Simulation summary

LaCo2Cu3 in P6/mmm, #191
functional: DFT (r2SCAN)
volume per atom: 15.1 Å^3/atom

Cu3NbO4 in P-1, #2
functional: DFT (r2SCAN)
volume per atom: 13.2 Å^3/atom